First-principles data

* cadmium cyanamide (CdCN2) [R-3m, no. 166]: DFT-r2SCAN m_e* 0.69 m₀
* RuCdCsBr6 [C2, no. 5]: r²SCAN+rVV10 m_e* 16.00 m₀
* LiPuSn2Se4 [P2/m]: r²SCAN+rVV10 m_e* 4.70 m₀
* C13H8BrNO3S [P-1, no. 2]: r²SCAN+rVV10 m_e* 3.40 m₀
* NpCsO4 [P4/mmm, no. 123]: DFT-r2SCAN m_e* 13.00 m₀
* Na2Ru2O7 [C2/m]: DFT-r2SCAN m_e* 7.90 m₀
* PbRa4F10 [R-3m, no. 166]: DFT-r2SCAN m_e* 0.55 m₀
* silica (SiO2) [P21/c, no. 14]: DFT-r2SCAN m_e* 0.54 m₀; vs experimental value: SiO2 (amorphous): electron mass 0.5 m_e (film, tunnelling effective mass, thermally grown thin oxide, Fowler-Nordheim tunnelling)